Simulation summary

| Formula | Space group | System | Functional | Remark | Result | experiment |
|---|---|---|---|---|---|---|
| Ti2H | No. 12 | - | N12 | - | volume per atom 11.5 Å^3/atom | - |
| ScInAl2N4 | No. 115 | +0.8% biaxial strain parallel to (001) | vdW-DF-cx | - | volume per atom 12.8 Å^3/atom | - |
| CuNiIn3 | No. 156 | - | LDA | - | volume per atom 17.2 Å^3/atom | - |
| PbLa2SnO6 | No. 146 | - | WC | - | theoretical band gap 2.68 eV | - |
| CaNb2O6 | No. 12 | -1% biaxial strain parallel to (001) | BEEF-vdW | - | theoretical band gap 3.82 eV | - |
| Rh3Ir | No. 221 | -3% axial strain in the [001] direction | PBEsol+DMFT | - | largest screened d-shell local moment in the paramagnetic phase 0.123 μ_B; maximum short-time (τ = 0) d-shell moment 1.307 μ_B; quasiparticle mass enhancement 1.149 | - |
| Mg2HgZnS4 | No. 156 | under 2 GPa pressure | MACE-MPA-0 (machine-learned potential) | - | volume per atom 22.6 Å^3/atom | - |
| Pb3Sn2SeTe4 | I4mm | -1.2% uniaxial strain along [100] | r2SCAN | doubtful: the cell may not be fully relaxed; without LO-TO splitting | highest phonon wavenumber at q = 0 (without LO–TO splitting) 137 cm⁻¹ | - |
| Ba3Sc2Cu2O5S2 | No. 139 | - | vdW-DF-C09 | doubtful: it includes the strain energy of another functional's geometry | formation energy -2.73 eV per atom | - |
| alpha-PbO | No. 129 | +3% (110) biaxial strain, out-of-plane dimension fixed | rVV10 | - | lowest optical phonon frequency at Γ (imaginary shown as negative) 75.29 cm⁻¹ | - |
| GaAl3N4 | C2/m | -2% biaxial strain in the (001) plane | PBEsol | - | strain-induced change in total energy 12.63 meV/atom; average of the two in-plane principal stresses (tension taken as positive) -12.13 GPa | - |
| Al4NAs3 | No. 38 | - | SevenNet-0 (machine-learned potential) | - | lowest optical phonon frequency at Γ (imaginary shown as negative) 72.46 cm⁻¹ | - |
| Lu4C2SbAs | P-6m2 | - | PET-OMat-S (machine-learned potential) | - | volume per atom 19.7 Å^3/atom | - |
| CdZn4Al2 | No. 12 | - | PBEsol | - | theoretical density 6.247 g/cc; mean nearest-neighbor separation 2.628 Å; lattice parameter a 8.371 Å; cell parameter along the b axis 6.595 Å; c lattice constant 5.231 Å; lattice parameter β (conventional cell) 128.0 deg | - |
| NbRe4 | No. 139 | - | r2SCAN+SOC | - | average DOS within approximately ±0.2 eV of the Fermi level 0.852 states/eV per atom | - |
| YScAl2N4 | P4mm | - | r2SCAN | doubtful | me* 0.28 m_e | - |
| LuSbO4 | No. 88 | - | optB86b-vdW | - | formation energy -2.54 eV per atom | - |
| zinc-blende BeO | - | +3% biaxial strain parallel to (001) | PBEsol | without LO-TO splitting | highest phonon wavenumber at q = 0 (without LO–TO splitting) 683 cm⁻¹ | unstrained BeO (bromellite, P63mc): highest zone-centre phonon = 1097 cm⁻¹ (Raman) |
| MgScZr | P4/nmm | - | PBEsol | - | bulk modulus K 60 GPa | - |
| ScInCl4Br2 | No. 5 | - | HSE06+D3 | - | max. Γ phonon freq. (computed cell) 314.9 cm⁻¹; enthalpy of mixing ΔH_mix from the C2/m end members ScCl2Br and InCl2Br 8.742 meV/atom | - |
| Ti3S4Se2 | Cm | - | r2SCAN | doubtful: it includes the strain energy of another functional's geometry | formation energy -1.45 eV per atom | - |
| In4PAsSb2 | No. 8 | - | LDA | - | average DOS within approximately ±0.4 eV of the Fermi level 0.069 states/eV per atom | - |
| Sr2BiF2 | No. 139 | - | HSE06 | - | lowest optical phonon frequency at Γ (imaginary shown as negative) 68.18 cm⁻¹ | - |
| Mn2FeGe | No. 216 | - | r2SCAN | doubtful | GH 30.09 GPa; isotropic Young's modulus in the Voigt–Reuss–Hill (VRH) scheme 84.17 GPa; C11 139.1 GPa; C12 138.1 GPa; C44 97.88 GPa; Poisson's ratio (Voigt–Reuss–Hill average) 0.399 | - |
| Ba2Nb2O7 | No. 12 | -3% axial strain in the [010] direction | G0W0+BSE | - | exciton binding energy (lowest direct state) 1.674 eV; first bright exciton energy EX 4.304 eV; 589 nm refractive index with excitonic contributions included 1.907 | - |
| In5P3As2 | No. 5 | - | HSE06 | - | formation energy -0.34 eV per atom | - |
| Cd2HgZn3S6 | P3m1 | - | OFR2 | - | me* 0.13 m_e | - |
| PdTe2Se3 | Pm | - | PBEsol | - | volume per atom 24.1 Å^3/atom | - |
| AgCu2InS4 | No. 121 | - | PBEsol+D3(BJ) | - | average DOS within approximately ±0.2 eV of the Fermi level 0.624 states/eV per atom | - |
| Cs3AuBr2 | No. 71 | - | PBEsol | - | orientationally averaged electronic relative permittivity εr,∞ 3.036; direction-averaged n(0) 1.742 | - |
| K2PtS2 | Immm | - | PBEsol | - | lowest optical phonon frequency at Γ (imaginary shown as negative) 87.69 cm⁻¹; orientationally averaged electronic relative permittivity εr,∞ 5.562; direction-averaged n(0) 2.358 | - |
| CoRh2Ni | No. 119 | - | PBEsol | - | speed of sound (longitudinal, polycrystalline) 6.026 km s⁻¹; isotropic aggregate VS 3.324 km s⁻¹; Debye temperature from elastic wave velocities 481.2 K | - |